First-principles data

HSE06 on r2SCAN+rVV10 geometries gives the Fe_Ti–V_O defect dipole at a (100) 180° ferroelectric domain wall in tetragonal BaTiO$_{3}$ (epitaxially strained to SrTiO$_{3}$ along a and b, q = +1, defect sites (0.5, 0.5, 0.5) and (0, 0.5, 0.5) in the nonpolar reference cell, 1 complex per 65 Å² of DW, DW constrained to migrate as a flat plane) (remark: not checked against measurements; uncorrected for its images' field, which can attract the wall; may not be converged with the cell's length) a barrier for the wall to step through the defect (easier direction) of 0.249 eV, a barrier for the wall to step through the defect (harder direction) of 0.286 eV, a highest overall climb for the wall to pass the defect (easier direction) of 0.480 eV and a highest overall climb for the wall to pass the defect (harder direction) of 0.493 eV.
HSE06 on r2SCAN+rVV10 geometries gives Zn dopant on the Al sublattice at the (10-10)-plane 180° domain wall in wurtzite AlN (IDB*-type inversion domain wall (zigzag), defect in the -1 charge state, areal defect density 1/185 Å⁻², flat-wall migration) (remark: not checked against measurements; uncorrected for its images' field, which can attract the wall) a barrier for the wall to step through the defect (easier direction) of 5.585 eV, a barrier for the wall to step through the defect (harder direction) of 5.808 eV, a highest overall climb for the wall to pass the defect (easier direction) of 6.029 eV and a highest overall climb for the wall to pass the defect (harder direction) of 6.049 eV.